Rb2CF6 [P-421m] was studied in mTASK, where its calculated direct–fundamental gap difference E_dir − E_g with the mTASK functional equals 0.05 eV.